Computed values

r2SCAN+rVV10 on rev-vdW-DF2 geometries predicts that an ordered monolayer of the phosphonic acid C8H19O3P (R-PO(OH)2 → RPO3* + H2, R = octyl) on clean Ag(111) (3.47 × 10¹⁴ molecules/cm², 1 per cell) (remark: this kind of calculation missed its lab check; such changes were mostly too negative) has a work function shift ΔΦ on coating of 0.32 eV.